DFT results

alpha-Al2O3 in R-3c, F on O's site next to a vacancy of O, net spin 0 μB at charge -1 and 1 μB at charge -2 by r2SCAN (remark: a lower electronic state was found; the same atoms are lower as another defect; such values missed their lab check) => lattice relaxation energy in charge state -1, starting from the relaxed structure of charge state -2 1.43 eV, Huang–Rhys factor on the q = -1 potential energy surface, starting from the q = -2 structure 24, effective phonon energy ħΩ in charge state -1, along the -1/-2 configuration coordinate 51 meV, effective phonon energy ħΩ in charge state -2, along the -1/-2 configuration coordinate 49 meV, emission linewidth at 0 K for hole capture by the -2 charge state 0.72 eV
alpha-quartz silicon(IV) oxide, P–C complex (PSi–CO), spin state with total moment 2 μB for defect charge +1 and 1 μB for defect charge 0 by DD-r2SCAN (remark: such values missed their lab check) => lattice relaxation energy in charge state +1, starting from the relaxed structure of charge state 0 1.38 eV, Huang–Rhys factor on the q = +1 potential energy surface, starting from the q = 0 structure 22, effective phonon energy ħΩ in charge state +1, along the +1/0 configuration coordinate 53 meV, lattice relaxation energy in charge state 0, starting from the relaxed structure of charge state +1 1.41 eV, Huang–Rhys factor on the q = 0 potential energy surface, starting from the q = +1 structure 22, effective phonon energy ħΩ in charge state 0, along the +1/0 configuration coordinate 55 meV
rutile TiO2 in P42/mnm, Hg on Ti's site, net spin 0 μB at charge +2 and 1 μB at charge +1 by r2SCAN (remark: one charge is never the lowest (negative U); depends on the cell's size; such values missed their lab check) => lattice relaxation energy in charge state +2, starting from the relaxed structure of charge state +1 0.69 eV, Huang–Rhys factor on the q = +2 potential energy surface, starting from the q = +1 structure 12, effective phonon energy ħΩ in charge state +2, along the +2/+1 configuration coordinate 45 meV, lattice relaxation energy in charge state +1, starting from the relaxed structure of charge state +2 0.86 eV, Huang–Rhys factor on the q = +1 potential energy surface, starting from the q = +2 structure 16, effective phonon energy ħΩ in charge state +1, along the +2/+1 configuration coordinate 47 meV
4H-carborundum, Mg–Mg complex (MgSi–MgSi), hk configuration on the Si sublattice, M = 3 μB (q = -1) and 2 μB (q = -2), metastable geometry in the -2 charge state by HISS (remark: the spin is unsure; the pair isn't bound at some charges; such values missed their lab check) => lattice relaxation energy in charge state -1, starting from the relaxed structure of charge state -2 0.46 eV, Huang–Rhys factor on the q = -1 potential energy surface, starting from the q = -2 structure 6.5, effective phonon energy ħΩ in charge state -1, along the -1/-2 configuration coordinate 65 meV, lattice relaxation energy in charge state -2, starting from the relaxed structure of charge state -1 0.52 eV, Huang–Rhys factor on the q = -2 potential energy surface, starting from the q = -1 structure 6.9, effective phonon energy ħΩ in charge state -2, along the -1/-2 configuration coordinate 71 meV
diamond cubic Si in Fd-3m, C on Si's site next to interstitial F, net spin 1 μB at charge 0 and 0 μB at charge -1, in a metastable form at charge -1 by DD-r2SCAN (remark: one charge is never the lowest (negative U); one charge would lose its carrier to a band; such values missed their lab check) => lattice relaxation energy in charge state 0, starting from the relaxed structure of charge state -1 0.25 eV, Huang–Rhys factor on the q = 0 potential energy surface, starting from the q = -1 structure 10, effective phonon energy ħΩ in charge state 0, along the 0/-1 configuration coordinate 24 meV, lattice relaxation energy in charge state -1, starting from the relaxed structure of charge state 0 0.11 eV, Huang–Rhys factor on the q = -1 potential energy surface, starting from the q = 0 structure 4.3, effective phonon energy ħΩ in charge state -1, along the 0/-1 configuration coordinate 25 meV
cubic boron monoarsenide in F-43m, Mn-for-B substitution (MnB), spin state with total moment 3 μB for defect charge +1 and 4 μB for defect charge 0 by HISS (remark: may be a broken-symmetry spin state; such values missed their lab check) => lattice relaxation energy in charge state +1, starting from the relaxed structure of charge state 0 0.09 eV, Huang–Rhys factor on the q = +1 potential energy surface, starting from the q = 0 structure 4.3, effective phonon energy ħΩ in charge state +1, along the +1/0 configuration coordinate 20 meV, lattice relaxation energy in charge state 0, starting from the relaxed structure of charge state +1 0.09 eV, Huang–Rhys factor on the q = 0 potential energy surface, starting from the q = +1 structure 4.9, effective phonon energy ħΩ in charge state 0, along the +1/0 configuration coordinate 19 meV
wurtzite aluminium nitride in P6₃mc, Hf-for-Al substitution (HfAl), spin state with total moment 0 μB for defect charge +1 and 1 μB for defect charge 0 by HISS (remark: such values missed their lab check) => lattice relaxation energy in charge state +1, starting from the relaxed structure of charge state 0 1.17 eV, Huang–Rhys factor on the q = +1 potential energy surface, starting from the q = 0 structure 25, effective phonon energy ħΩ in charge state +1, along the +1/0 configuration coordinate 42 meV, lattice relaxation energy in charge state 0, starting from the relaxed structure of charge state +1 0.84 eV, Huang–Rhys factor on the q = 0 potential energy surface, starting from the q = +1 structure 18, effective phonon energy ħΩ in charge state 0, along the +1/0 configuration coordinate 40 meV
bixbyite In2O3 in Ia-3, Zn on In's site next to a vacancy of In, on the In site with 6 O neighbours at a mean 2.18 Å and the In site with 6 O neighbours at a mean 2.19 Å, net spin 2 μB at charge 0 and 1 μB at charge -1 by r2SCAN (remark: from an extrapolated curve; such values missed their lab check) => lattice relaxation energy in charge state -1, starting from the relaxed structure of charge state 0 1.58 eV
cubic boron nitride, Fe-for-B substitution (FeB), spin-polarized, total moment 4 μB at charge state +1 and 5 μB at charge state 0, not the lowest-energy structure but a metastable one at charge state +1 by DD-r2SCAN (remark: a lower electronic state was found; such values missed their lab check) => lattice relaxation energy in charge state +1, starting from the relaxed structure of charge state 0 0.39 eV, Huang–Rhys factor on the q = +1 potential energy surface, starting from the q = 0 structure 3.6, effective phonon energy ħΩ in charge state +1, along the +1/0 configuration coordinate 90 meV, lattice relaxation energy in charge state 0, starting from the relaxed structure of charge state +1 0.45 eV, Huang–Rhys factor on the q = 0 potential energy surface, starting from the q = +1 structure 3.9, effective phonon energy ħΩ in charge state 0, along the +1/0 configuration coordinate 101 meV
magnesium monoxide in Fm-3m, Zr-for-Mg substitution (ZrMg), spin state with total moment 0 μB for defect charge +2 and 1 μB for defect charge +1 by DD-r2SCAN (remark: such values missed their lab check) => lattice relaxation energy in charge state +2, starting from the relaxed structure of charge state +1 1.35 eV, Huang–Rhys factor on the q = +2 potential energy surface, starting from the q = +1 structure 16, effective phonon energy ħΩ in charge state +2, along the +2/+1 configuration coordinate 80 meV, lattice relaxation energy in charge state +1, starting from the relaxed structure of charge state +2 1.37 eV, Huang–Rhys factor on the q = +1 potential energy surface, starting from the q = +2 structure 17, effective phonon energy ħΩ in charge state +1, along the +2/+1 configuration coordinate 78 meV
zinc-blende ZnSe in F-43m, P on Se's site, net spin 0 μB at charge +1 and 1 μB at charge 0 by HSE06 (remark: from an extrapolated curve; such values missed their lab check) => lattice relaxation energy in charge state +1, starting from the relaxed structure of charge state 0 0.75 eV
wurtzite GaN in P63mc, As on N's site next to As on N's site, net spin 1 μB at charge +1 and 0 μB at charge 0 by DD-r2SCAN (remark: such values missed their lab check) => lattice relaxation energy in charge state +1, starting from the relaxed structure of charge state 0 0.54 eV, Huang–Rhys factor on the q = +1 potential energy surface, starting from the q = 0 structure 20, effective phonon energy ħΩ in charge state +1, along the +1/0 configuration coordinate 21 meV, lattice relaxation energy in charge state 0, starting from the relaxed structure of charge state +1 0.65 eV, Huang–Rhys factor on the q = 0 potential energy surface, starting from the q = +1 structure 23, effective phonon energy ħΩ in charge state 0, along the +1/0 configuration coordinate 24 meV
monoclinic hafnium(IV) oxide, Ti–F complex (TiHf–FO), O site in a shell of 3 Hf, mean radius 2.08 Å, charge states +1 and 0 with net moments of 0 μB and 1 μB respectively, the 0 state being metastable by DD-r2SCAN (remark: such values missed their lab check) => lattice relaxation energy in charge state +1, starting from the relaxed structure of charge state 0 1.11 eV, Huang–Rhys factor on the q = +1 potential energy surface, starting from the q = 0 structure 21, effective phonon energy ħΩ in charge state +1, along the +1/0 configuration coordinate 49 meV, lattice relaxation energy in charge state 0, starting from the relaxed structure of charge state +1 1.16 eV, Huang–Rhys factor on the q = 0 potential energy surface, starting from the q = +1 structure 23, effective phonon energy ħΩ in charge state 0, along the +1/0 configuration coordinate 46 meV
m-zirconium(IV) oxide, As-for-O substitution (AsO), 3-fold Zr-coordinated O site, mean distance 2.09 Å, total magnetic moment 1 μB for q = 0 and 0 μB for q = -1 by DD-r2SCAN (remark: it has rearranged away from the named sites; one charge is never the lowest (negative U); such values missed their lab check) => lattice relaxation energy in charge state 0, starting from the relaxed structure of charge state -1 0.90 eV, Huang–Rhys factor on the q = 0 potential energy surface, starting from the q = -1 structure 22, effective phonon energy ħΩ in charge state 0, along the 0/-1 configuration coordinate 33 meV, lattice relaxation energy in charge state -1, starting from the relaxed structure of charge state 0 0.92 eV, Huang–Rhys factor on the q = -1 potential energy surface, starting from the q = 0 structure 22, effective phonon energy ħΩ in charge state -1, along the 0/-1 configuration coordinate 35 meV
ordered Hf₀.₅Zr₀.₅O₂ in Pc, Al-for-Hf substitution (AlHf), spin state with total moment 1 μB for defect charge 0 and 0 μB for defect charge -1 by HSE06 (remark: the same atoms are lower as another defect; from an extrapolated curve; such values missed their lab check) => lattice relaxation energy in charge state 0, starting from the relaxed structure of charge state -1 1.27 eV, Huang–Rhys factor on the q = 0 potential energy surface, starting from the q = -1 structure 37
beta-trisilicon tetranitride, P–Ge complex (PSi–GeSi), spin state with total moment 1 μB for defect charge -2 and 0 μB for defect charge -3 by HSE06 (remark: it has rearranged away from the named sites; one charge is never the lowest (negative U); the pair isn't bound at some charges; such values missed their lab check) => lattice relaxation energy in charge state -2, starting from the relaxed structure of charge state -3 1.35 eV, Huang–Rhys factor on the q = -2 potential energy surface, starting from the q = -3 structure 28, effective phonon energy ħΩ in charge state -2, along the -2/-3 configuration coordinate 44 meV, lattice relaxation energy in charge state -3, starting from the relaxed structure of charge state -2 1.29 eV, Huang–Rhys factor on the q = -3 potential energy surface, starting from the q = -2 structure 23, effective phonon energy ħΩ in charge state -3, along the -2/-3 configuration coordinate 51 meV
zincite (zinc monoxide), C-for-O substitution (CO), spin state with total moment 3 μB for defect charge +1 and 2 μB for defect charge 0 by HISS (remark: one charge is never the lowest (negative U); such values missed their lab check) => lattice relaxation energy in charge state +1, starting from the relaxed structure of charge state 0 0.91 eV, Huang–Rhys factor on the q = +1 potential energy surface, starting from the q = 0 structure 35, effective phonon energy ħΩ in charge state +1, along the +1/0 configuration coordinate 22 meV, lattice relaxation energy in charge state 0, starting from the relaxed structure of charge state +1 1.01 eV, Huang–Rhys factor on the q = 0 potential energy surface, starting from the q = +1 structure 35, effective phonon energy ħΩ in charge state 0, along the +1/0 configuration coordinate 25 meV
β-Ga2O3 in C2/m, Zr on Ga's site next to a vacancy of O, on the Ga site with 6 O neighbours at a mean 2.00 Å and the O site with 4 Ga neighbours at a mean 2.01 Å, net spin 1 μB at charge +2 and 0 μB at charge +1, in a metastable form at charge +2 and +1 by HSE06 (remark: one charge is never the lowest (negative U); the pair isn't bound at some charges; such values missed their lab check) => lattice relaxation energy in charge state +2, starting from the relaxed structure of charge state +1 1.22 eV, Huang–Rhys factor on the q = +2 potential energy surface, starting from the q = +1 structure 43, effective phonon energy ħΩ in charge state +2, along the +2/+1 configuration coordinate 24 meV, lattice relaxation energy in charge state +1, starting from the relaxed structure of charge state +2 1.22 eV, Huang–Rhys factor on the q = +1 potential energy surface, starting from the q = +2 structure 38, effective phonon energy ħΩ in charge state +1, along the +2/+1 configuration coordinate 27 meV
zinc-blende boron monophosphide in F-43m, Br-for-P substitution (BrP) by DD-RSH-CAM (remark: unreliable, as a larger cell changes the relaxation energy greatly) => reorganisation energy λ for electron capture by a centre of charge +2 0.15 eV, average vibrational quantum for electron capture by a centre of charge +2 70 meV
disilicon dinitride oxide in Cmc2₁, Mn-for-Si substitution (MnSi), spin state with total moment 2 μB for defect charge +1 and 3 μB for defect charge 0 by HSE06 (remark: such values missed their lab check) => lattice relaxation energy in charge state +1, starting from the relaxed structure of charge state 0 0.95 eV, Huang–Rhys factor on the q = +1 potential energy surface, starting from the q = 0 structure 17, effective phonon energy ħΩ in charge state +1, along the +1/0 configuration coordinate 46 meV, lattice relaxation energy in charge state 0, starting from the relaxed structure of charge state +1 1.02 eV, Huang–Rhys factor on the q = 0 potential energy surface, starting from the q = +1 structure 18, effective phonon energy ħΩ in charge state 0, along the +1/0 configuration coordinate 47 meV
zinc-blende gallium monoarsenide in F-43m, Pd-for-Ga substitution (PdGa), spin state with total moment 3 μB for defect charge 0 and 2 μB for defect charge -1 by DD-r2SCAN (remark: the spin is unsure; such values missed their lab check) => lattice relaxation energy in charge state 0, starting from the relaxed structure of charge state -1 0.14 eV, Huang–Rhys factor on the q = 0 potential energy surface, starting from the q = -1 structure 11, effective phonon energy ħΩ in charge state 0, along the 0/-1 configuration coordinate 12 meV, lattice relaxation energy in charge state -1, starting from the relaxed structure of charge state 0 0.14 eV, Huang–Rhys factor on the q = -1 potential energy surface, starting from the q = 0 structure 11, effective phonon energy ħΩ in charge state -1, along the 0/-1 configuration coordinate 12 meV
cubic Y2O3 in Ia-3, Bi on Y's site, on the Y site with 6 O neighbours at a mean 2.28 Å, net spin 1 μB at charge -1 and 0 μB at charge -2, in a metastable form at charge -1 by HSE06 (remark: one charge is never the lowest (negative U); such values missed their lab check) => lattice relaxation energy in charge state -1, starting from the relaxed structure of charge state -2 1.11 eV, Huang–Rhys factor on the q = -1 potential energy surface, starting from the q = -2 structure 45, effective phonon energy ħΩ in charge state -1, along the -1/-2 configuration coordinate 20 meV, lattice relaxation energy in charge state -2, starting from the relaxed structure of charge state -1 1.21 eV, Huang–Rhys factor on the q = -2 potential energy surface, starting from the q = -1 structure 48, effective phonon energy ħΩ in charge state -2, along the -1/-2 configuration coordinate 21 meV
zinc-blende GaP in F-43m, Co on Ga's site, net spin 2 μB at charge 0 and 3 μB at charge -1 by r2SCAN (remark: depends on the cell's size; such values missed their lab check) => lattice relaxation energy in charge state 0, starting from the relaxed structure of charge state -1 0.06 eV, Huang–Rhys factor on the q = 0 potential energy surface, starting from the q = -1 structure 2.7, effective phonon energy ħΩ in charge state 0, along the 0/-1 configuration coordinate 18 meV, lattice relaxation energy in charge state -1, starting from the relaxed structure of charge state 0 0.08 eV, Huang–Rhys factor on the q = -1 potential energy surface, starting from the q = 0 structure 3.1, effective phonon energy ħΩ in charge state -1, along the 0/-1 configuration coordinate 21 meV
diamond-cubic germanium, H–Si complex (Hᵢ–Si(Ge)), spin state with total moment 0 μB for defect charge +1 and 1 μB for defect charge 0 by HSE06 (remark: one charge is never the lowest (negative U); from an extrapolated curve; such values missed their lab check) => lattice relaxation energy in charge state 0, starting from the relaxed structure of charge state +1 0.04 eV, Huang–Rhys factor on the q = 0 potential energy surface, starting from the q = +1 structure 2.2
tetragonal strontium titanium trioxide, Pt-for-Ti substitution (PtTi), spin state with total moment 0 μB for defect charge 0 and 1 μB for defect charge -1 by r2SCAN (remark: one charge would lose its carrier to a band; depends on the cell's size; may include a distortion of the host itself; from an extrapolated curve; such values missed their lab check) => lattice relaxation energy in charge state -1, starting from the relaxed structure of charge state 0 1.09 eV, Huang–Rhys factor on the q = -1 potential energy surface, starting from the q = 0 structure 53